First-principles data

* a regular Ge-Ge bond with added H near the interface of GeO2 on Ge(001), 1.1 Å into the Ge from interface 1: HISS (remark: one site in one model; the passivant doesn't stay bonded at the defect; the defect moves or rebonds away from this site; includes a wider rearrangement of the stack; the same calculation in HSE06 missed its lab check) E_t − E_v (+1/-1), Ge 0.41 eV